wurtzite ZnO with Be on 8.33% of the cation sites, (0001) film at +3% biaxial strain, one quasi-random Zn44Be4O48 cell by DFT (PBEsol) (remark: the same calculation in r2SCAN+rVV10 missed its lab check) → ε∞ (E ⊥ c) 4.92, electronic dielectric constant along [0001] 4.91
Mn-doped wurtzite ZnO with Mn on 4.17% of cation sites, stress-free, one quasi-random Zn46Mn2O48 cell by hybrid DFT (HSE06) (remark: the same calculation in r2SCAN+rVV10 missed its lab check) → ε∞ (E ⊥ c) 3.74, electronic dielectric constant along [0001] 3.79